Calculations on triclinic GaO3Ru in P-1 with DFT-r2SCAN (remark: the magnetic order is undecided) yield a magnetization M of 0.20 μB per atom.
Calculations on orthorhombic BiOS in Cmce with r²SCAN+rVV10 yield an E_f of -0.89 eV/atom.
Calculations on rhombohedral As3ScSe6 in R3 with r²SCAN+rVV10 yield a magnetization M of 0.00 μB per atom.
Calculations on LaMnFeCrN4 in P1 with DFT-r2SCAN yield a cell volume per atom of 12.5 Å³/atom.
Calculations on monoclinic Ba2Sb6Si in C2/m with DFT-r2SCAN yield a magnetization M of 0.00 μB per atom.
Calculations on the (100) surface of B20 CoSi in P213 (no spin) with DFT-r2SCAN yield a surface formation energy of 2.11 J/m^2.
With DFT-HSE06, we obtain for orthorhombic C2Li2 in Immm a calculated VBM–CBM gap of 4.72 eV.
Calculations on cubic AlFe7 in Im-3m with DFT-r2SCAN yield a maximum atomic magnetic moment μ_max of 2.75 Bohr magnetons, a saturation magnetization of 2.19 T, an absolute spin polarisation at the Fermi level of 18 % and an energy advantage of parallel spin alignment over the best alternative arrangement of 156 meV per magnetic atom.
With DFT-r2SCAN, we obtain for rhombohedral Ge2Hg3Na2 in R-3m a cell volume per atom of 32.6 Å³/atom.
With DFT-r2SCAN, we obtain for the (112) surface of orthorhombic Ir3Pt3Zr2 in Pmmm a work function Φ of 4.95 eV.
Calculations on chalcopyrite BeGeN2 with DFT-r2SCAN yield a theoretical density of 4.95 g cm⁻³ and an energy of cohesion of 5.07 eV/atom.
With r²SCAN+U, we obtain for orthorhombic GeMnO6Ti in Pmn21 a modulus of rigidity (G) of 133 GPa and a Young's modulus E of 337 GPa.
Calculations on rhombohedral Hf6Mg3N14Na3Ta2 in R3 with DFT-PBEsol yield an E_f of -1.36 eV/atom.
With r²SCAN+U, we obtain for tetragonal Cr2F5KO in P4/mmm a magnetization M of 0.00 μB per atom.
Calculations on triclinic Mo16O44Y in P1 with r²SCAN+U yield an E(trial's own order) − E(lowest order found, collinear or not) of 0.0 meV per magnetic atom, a stabilisation energy of non-collinear magnetic order at fixed crystal structure of 0.0 meV per magnetic atom, an energy lowering from the most stable collinear to a non-collinear spin structure of 0.0 meV per magnetic atom, an energy lowering from the most stable planar or collinear to a non-coplanar spin structure of 0.0 meV per magnetic atom, a magnetisation μ₀M with spins free to rotate of 0.01 T and a net magnetization per magnetic atom after relaxation of the spin directions of 0.25 Bohr magnetons.
Calculations on monoclinic Fe2O7Ti2 in C2/m with r²SCAN+U yield an E_f of -2.54 eV/atom.